DFT results

When an O vacancy with added F near the interface of amorphous SiO2 on amorphous InGaZnO4 (model 2) (3.4 Å into the amorphous InGaZnO4 from interface 2) is calculated with DFT-HSE06 (remark: one site in one model; includes a wider rearrangement of the stack; a lower structure may be missing; not checked against measurements), the binding energy versus interstitial F 7.0 Å into amorphous InGaZnO4, positive if bound, p-type limit with E_F at the a-InGaZnO4 VBM is 2.56 eV.